Calculated properties

* Sc3Hf2ZrRu6 (Immm): vdW-DF2 heat of formation -0.78 eV per atom
* VTiGe (I4/mmm): r2SCAN+rVV10 heat of formation -0.66 eV per atom
* TiHf2SeS5 (Cm): HSE06+D3(BJ) (remark: doubtful: it includes the strain energy of another functional's geometry) heat of formation -1.68 eV per atom
* Ga2B2AsBi3 (C2): HSE06 heat of formation 0.31 eV per atom